First-principles data

amorphous InGaZnO$_{4}$ cooled from the melt at 270 K/ps, Zn atom (bonded to 4 O; 3.31 Å from the defect) at interstitial H (charge +1; as a hydroxyl; nearest metals Zn at 2.5 Å, Zn at 2.5 Å, In at 2.7 Å, Ga at 3.0 Å and Ga at 3.0 Å) / r²SCAN (remark: such values missed their lab check; a learned potential made the glass) / ⁶⁷Zn quadrupole coupling constant (C_Q) -16.8 MHz / EFG asymmetry parameter η 0.88
nitrogen–rubidium neutral-atom pair in isolation, state: lowest found, energy reference: free atoms / scalar-relativistic r2SCAN (remark: not checked against measurements) / V(r = 1 Å) 43.02 eV / V(r = 1.1 Å) 25.65 eV / V(r = 1.2 Å) 15.48 eV / V(r = 1.3 Å) 9.518 eV / V(r = 1.4 Å) 6.000 eV / V(r = 1.5 Å) 3.901 eV
SiO2 on Si0.5Ge0.5(001) strained to Si, Si dangling bond (backed by two Si and one Ge, a model of the Pb1 centre) near the interface, 1.0 Å into the Si0.5Ge0.5 from interface 1, total charge +1, reaction: Si-H + H in a bond of the channel → bare Si + H2 / HISS (remark: one path at one site in one model; the reactants have a lower arrangement; the same calculation in HSE06 missed its lab check) / forward energy barrier 0.79 eV / ΔE = E$_{final}$ − E$_{initial}$ 0.09 eV
c-silicon, (C$_{\mathrm{Si}}$–Va$_{\mathrm{Si}}$) defect complex, overall spin moment 1 μB when the defect charge is +1, 0 μB when it is 0 / HISS (remark: the spin is unsure; may be a broken-symmetry spin state; such values missed their lab check) / vertical PL energy, conduction band electron captured by the defect at q = +1 0.94 eV / vertical optical ionization energy, electron to the conduction band, initial charge state 0 1.29 eV / vertical optical emission energy, defect to valence band, charge 0 before capture 0.14 eV / vertical photoionization energy for hole emission from charge state +1 0.48 eV
a 6-layer stack of MoSe2 in AbA BcB CaC AbA BcB CaC stacking, sites lettered from the bottom, anions in capitals / LDA (remark: not checked against measurements) / mean electrostatic potential at the atomic positions in layer 2 referenced to that in layer 1 (bottom layer counted first) -54.2 mV / mean electrostatic potential at the atomic positions in layer 3 referenced to that in layer 2 (bottom layer counted first) -69.2 mV / mean electrostatic potential at the atomic positions in layer 4 referenced to that in layer 3 (bottom layer counted first) -68.7 mV / mean electrostatic potential at the atomic positions in layer 5 referenced to that in layer 4 (bottom layer counted first) -68.8 mV / mean electrostatic potential at the atomic positions in layer 6 referenced to that in layer 5 (bottom layer counted first) -81.9 mV
amorphous ternary oxide containing indium and zinc in a mole ratio of 1 to 5, O atom (neighbours Zn at 1.93 Å (which has 4 O), Zn at 2.01 Å (4 O), Zn at 2.10 Å (4 O), In at 2.19 Å (4 O); 3.07 Å from the defect) at an O vacancy (charge +1; the missing O was bonded to 3 In; nearest metals In at 1.9 Å, In at 2.2 Å, In at 2.9 Å, Zn at 3.1 Å and Zn at 3.2 Å) / HSE06 on r2SCAN geometries (remark: a learned potential made the glass; it may ionize in a larger cell; this form is never the stable one in HSE06) / spin-up minus spin-down s-electron count in the atomic PAW sphere 0.011 electrons / p-orbital spin population in the atom's PAW sphere 0.084 electrons
initially bare monoclinic HfO2(-111), after replacing 1.5 O per nm² by 2 Cl each, removal of one surface atom as HfCl4(g), 1.31 nm² cell / RPBE//r2SCAN+rVV10 (remark: not checked against measurements; an upper bound) / energy of removal at the most favourable site found, using surface ligands where any are needed 4.10 eV
surface step MoO$_{2}$Cl$_{2}$* + Si* ⟶ MoO$_{2}$Cl* + SiCl* on tetragonal MoSi$_{2}$(112) terminated by Si / harmonic transition-state theory on optB88-vdW//rev-vdW-DF2 (remark: the same calculation in rev-vdW-DF2 missed its lab check on barriers; the surface itself rearranges) / log10 of the forward rate constant in s⁻¹ at 200 °C, per site at unit coverages 6.0 / log10 of the forward rate constant in s⁻¹ at 300 °C, per site at unit coverages 7.2 / log10 of the forward rate constant in s⁻¹ at 400 °C, per site at unit coverages 8.1 / log10 of the reverse rate constant in s⁻¹ at 300 °C, per site at unit coverages 3.6
Ir(111) (clean surface), C atom (bonded to 2 O and C) of intact adsorbed acetic acid, areal coverage of 0.98 per square nanometer / PBEsol ΔSCF on r2SCAN+rVV10 geometries (remark: not checked against measurements) / C 1s core-level shift (CLS) referenced to C with 2 O and one C as neighbors in the free AcOH molecule, with the surface's pre-adsorption work function added -1.92 eV
CHOH* → COH* + H* on the Al-terminated Al$_{3}$Ti(110) surface / harmonic transition-state theory on RPBE//rev-vdW-DF2 / log10 of the rate constant of the forward reaction in s⁻¹ at 200 °C 9.1 / log10 of the rate constant of the forward reaction in s⁻¹ at 300 °C 9.8 / log10 of the rate constant of the forward reaction in s⁻¹ at 400 °C 10.3 / log10 of the reverse rate constant in s⁻¹ at 300 °C, per site at unit coverages 10.5
gaseous AsH2(tBu)⁺, doublet, cation of: (tert-butyl)arsine / ωB97X-D3(BJ) / stockholder (Hirshfeld) charge on As 0.51 e / Hirshfeld charge on each terminal H atom bonded to the central As 0.07 e / Hirshfeld charge of the tBu ligand 0.35 e / As Hirshfeld spin population 0.75 / Hirshfeld spin population of each monatomic H ligand on the central As 0.03 / Hirshfeld spin population on the tert-butyl ligand 0.18
zinc blende Al0.75Sc0.25N with B on 2.08% of the cation sites, stress-free, one quasi-random Al35Sc12BN48 cell / GGA-PBEsol (remark: not checked against measurements) / unit-cell parameter a 4.478 Å
amorphous In-Ga-Zn-O (In:Ga:Zn = 4:2:3), 14 O atoms (those within 4 Å of the defect) at an O vacancy (charge +2; the missing O was bonded to 3 In and 1 Ga; nearest metals In at 2.0 Å, In at 2.4 Å, In at 2.7 Å, Ga at 2.9 Å and In at 3.2 Å) / r²SCAN (remark: not checked against measurements; a learned potential made the glass; without the cell's charged background, about 0.2 eV higher per unit of positive charge) / average initial-state O 1s core-level binding energy shift relative to the same atoms in the defect-free structure 0.09 eV
hydrogen adatom on a clean copper (111) surface, surface concentration 1.14E14 cm-2 / RPA@PBEsol//r2SCAN+rVV10 / adsorption energy (negative if bound) -2.51 eV
CN adsorbed on Ni-terminated δ-Ni$_{2}$Si(100) (axes b < a < c), cell cross-section 1.05 nm^2 / r2SCAN+rVV10//rev-vdW-DF2 (remark: not checked against measurements) / ΔE$_{f}$ per adsorbate at θ = 6.7 nm⁻² (ref. CH$_{4}$(g), NH$_{3}$(g), H$_{2}$(g)) 2.81 eV / ΔE$_{f}$ per adsorbate at θ = 7.6 nm⁻² (ref. CH$_{4}$(g), NH$_{3}$(g), H$_{2}$(g)) 2.80 eV
gaseous TaF2(NH2), name: amidodifluorotantalum / r2SCAN-D4//ωB97X-D3(BJ) / electronic energy of the triplet state with respect to the singlet state 0.12 eV
amorphous Si$_{3}$N$_{4}$ film surface with NH$_{2}$ and NH site densities of 4.3 and 4.3 nm⁻², respectively, reaction N-H* + TiCl4 → N-TiCl3* + HCl at a full inhibitor layer of acetic acid (bound by AcOH + NH2* → C2H3O2* + NH3; 4.3 per nm²), less one molecule per cell,, surface cell area 1.16 nm², p = 10 Pa / transition-state theory on HSE06-D3(BJ)//r2SCAN+rVV10 (remark: not checked against measurements; its edge-sharing tetrahedra may be unusually reactive; one patch of a glass that a learned potential made; the slab has a lower form; with estimated vibrations) / Arrhenius activation energy at 250 °C, relative to the adsorbed state 1.32 eV / log10[k(250 °C)/s⁻¹] for the adsorbed precursor state reacting 0.3 / lg(k$_{rev}$/s⁻¹), T = 250 °C 9.6 / log10 of the reactive sticking coefficient at 250 °C -2.0
Ge-doped InP (F-43m, 7.3×10²⁰ cm⁻³, 3.7% of P sites substituted), periodically repeated neutral impurity, at the pure host's r2SCAN+rVV10 lattice constants, SOC not included / r²SCAN (remark: not checked against measurements) / Fermi level penetration into the valence band (rigid bands of the pure host, same hole density) 0.196 eV / electronic density of states at E$_{F}$ from the undoped band structure, held rigid with the same number of valence band holes 5.7e+21 per eV per cm³
amorphous In-Ga-Zn-O (In:Ga:Zn = 1:1:2), O atom (bonded to 1 In, 1 Ga and 2 Zn; 3.87 Å from the defect) at interstitial H (charge -1; as H on metal; nearest metals Zn at 1.7 Å, In at 1.9 Å, Zn at 2.7 Å, Ga at 2.9 Å and Zn at 3.4 Å) / LAK on r2SCAN geometries (remark: such values missed their lab check; a learned potential made the glass; usually not the lowest form at this charge; includes a lasting rearrangement of the glass) / C_Q(¹⁷O) -2.49 MHz
NaCl-type SrO–BaO superlattice with (001) orientation, 2 and 1 cation planes in turn, stress-free, space group I4/mmm, pseudocubic axes a ≤ b, single domain at 0 K and fixed strain / LDA (remark: not checked against measurements) / cross-plane relative permittivity ε$_{r}$ between applied fields of ±1 MV/cm 60.0 / change in cross-plane polarization from 0 to 1 MV/cm 5.22 μC cm⁻² / stored energy density at an out-of-plane field of 1 MV/cm 2.31 J/cm³
3-atom tungsten cluster supported on fluorinated α-Al$_{2}$O$_{3}$(0001) at a bridging fluorine coverage of 15.3 nm⁻², most stable cluster geometry obtained, surface reaction not included / GGA-PBEsol (remark: the same calculation in r2SCAN+rVV10 missed its lab check; the flat form isn't level) / E$_{b}$ = [n E$_{adatom}$/slab − E$_{cluster}$/slab − (n − 1) E$_{slab}$]/n 3.75 eV / E_(N−1) + E$_{1}$ − E$_{N}$ (adsorbed clusters and isolated adatom) 5.85 eV / E/atom above the bulk metal 5.39 eV / mean adsorption energy per atom relative to free atoms (positive = exothermic) 3.76 eV
reaction NbH3Cp2(g) + 4 SiH2Cl2(g) → NbSi2(s) + 2 SiCl2(g) + 5 C2H2(g) + 7/2 H2(g) + 4 HCl(g) / rev-vdW-DF2 (remark: this method missed its lab check, putting depositions too far uphill) / electronic energy of reaction 15.65 eV / free energy change of the reaction at 200 °C, 1 bar of each gas 8.29 eV / free energy change of the reaction at 300 °C, 1 bar of each gas 6.90 eV / free energy change of the reaction at 400 °C, 1 bar of each gas 5.51 eV
NiAl (Pm-3m), Al vacancy / GGA-PBEsol (remark: the same calculation in r2SCAN missed its lab check on diffusion in compounds; its lowest form is Ni vacancy plus Ni on Al's site) / migration barrier E$_{m}$ 1.97 eV / E$_{a}$ of diffusion including the defect formation energy, stoichiometric compound at 300 °C 3.23 eV / E$_{m}$ relative to the lowest metastable minimum on the path 1.38 eV
Ruddlesden-Popper Sr$_{2}$TiO$_{4}$ with Sr-site Ba substitution (x = 1/4 per formula unit), stress-free P4mm crystal, undistorted RP cell directions, a no longer than b / LDA (remark: not checked against measurements; includes local shifts around the defects) / average polar displacement of Ti along a 0.000 Å / average b-axis polar displacement of titanium atoms 0.000 Å / average c-axis polar displacement of titanium atoms 0.001 Å / P$_{ion}$ (formal charges) 1.0 μC cm⁻²